Simulation summary

Task: estimate the GFN1-xTB (tight binding) result for AlB₃N₄ in P4̄3m (uniaxially strained by +3% along [111]).
Answer: theoretical Eg (direct) 4.857 eV

Task: estimate the DFT (PBEsol) result for NaAlSe₂O₈ in C2/m (remark: without LO-TO splitting).
Answer: highest Γ-point phonon frequency 968 1/cm

Q: What does ωB97X give for BaPb₄SnS₆ in C2/m?
A: The theoretical VBM–CBM gap is 5.32 eV.

Task: estimate the DFT (PBEsol) result for La₂S₂Te in P3̄m1.
Answer: E_f -2.05 eV per atom

Q: What does MS-B86bl give for BaNiF6 in R-3m?
A: The E_f is -2.38 eV per atom.

Q: What does DFT (r2SCAN) give for AlB₄N₅ in I4̄m2 (uniaxially strained by +2% along [110])?
A: The softest optical mode frequency at q = 0 (negative if unstable) is 257.7 1/cm, the directionally averaged lattice thermal conductivity κL at room temperature is 221.8 W/(m·K), the κph(300 K) perpendicular to the c axis is 272.0 W/(m·K) and the lattice thermal conductivity (κxx + κyy + κzz)/3 at room temperature with one isotope per element is 259.3 W/(m·K).

Task: estimate the DFT (PBEsol) result for In₄AlPSb₄ in R3m.
Answer: N(E) within ~0.2 eV of EF 0.041 states/eV per atom

Q: What does DFT (PBEsol) give for Sr3PCl3 in Pm-3m?
A: The cell volume per atom is 30.2 Å³/atom.

Task: estimate the BEEF-vdW result for Ba₂Au₄ZnGaIn₂ in C222 (ε_biax = -1% in the (001) plane).
Answer: cell volume per atom 26.3 Å³/atom

Task: estimate the GW (G₀W₀@r2SCAN) result for zinc metagermanate (ZnGeO₃) in R3̄ (fixed ZnHfO₃ cell).
Answer: theoretical VBM–CBM gap 2.63 eV

Q: What does DFT (r2SCAN) give for NaScSTe in Cc?
A: The theoretical VBM–CBM gap is 1.88 eV.

Task: estimate the rSCAN result for Ti₂ZnSn in I4̄m2 (remark: doubtful: it includes the strain energy of another functional's geometry).
Answer: E_f -0.25 eV per atom

Q: What does TM give for CaY₂Cu in P4/mmm?
A: The cell volume per atom is 28.3 Å³/atom.

Q: What does DFT (LDA) give for Cu2In2Sb in P-3m1 (remark: doubtful: it includes the strain energy of another functional's geometry)?
A: The E_f is 0.12 eV per atom.

Task: estimate the DFT (r2SCAN) result for Ti₃VW₂Rh₃Ga₃ in Imm2 (remark: not the ground state).
Answer: net spin moment 0.54 Bohr magnetons per atom

Q: What does optPBE-vdW give for HfMnAu4 in C2/m?
A: The N(E) within ~0.2 eV of EF is 0.389 states/eV per atom, the spin polarisation near the Fermi level is 19.85 % and the maximum spin magnetic moment on a single atom is 3.983 Bohr magnetons.

Q: What does DFT (LDA) give for Heusler ScPd2In in Fm-3m?
A: The N(E) within ~0.2 eV of EF is 0.485 states/eV per atom and the Fermi-surface average of vF is 6.406 10⁵ m/s.

Q: What does PET-OMAD-S (machine-learned potential) give for TaNbAsBi in Pc?
A: The softest optical mode frequency at q = 0 (negative if unstable) is 59.17 1/cm.

Task: estimate the BEEF-vdW result for Tl₂ZnSiTe₄ in I4̄2m.
Answer: harmonic mean of the directional hole effective masses 0.667 m_0, VRH shear modulus G 10.87 GPa, Young's modulus (Voigt–Reuss–Hill average) 27.86 GPa, elastic tensor component C11 30.57 GPa, elastic tensor component C12 16.17 GPa and elastic tensor component C13 11.66 GPa

Q: What does hybrid DFT (HSE06) give for CsRbZn₂I₆ in Cm?
A: The density is 3.788 g/cm³, the mean NN distance is 2.858 Å, the lattice parameter a is 16.52 Å, the unit cell dimension b is 8.452 Å, the lattice parameter c is 6.976 Å and the conventional-cell β is 90.06 °.

Task: estimate the PBEsol+D3 result for α-cristobalite silica.
Answer: E_f -2.76 eV per atom
As measured, SiO2 (P41212) has a formation enthalpy of -216.9 kcal/mol (α-cristobalite, 298 K).

Task: estimate the DFT (PBEsol) result for silver aluminum sulfide (AgAlS₂) in R3̄m.
Answer: softest optical mode frequency at q = 0 (negative if unstable) 67.89 1/cm

Q: What does DFT (PBEsol) give for Sc3CoAl3Ge2 in P-62m?
A: The cell volume per atom is 16.5 Å³/atom.

Task: estimate the HSE12+SOC result for LaRuCoAs2 in I-4m2.
Answer: N(E) within ~0.2 eV of EF 0.227 states/eV per atom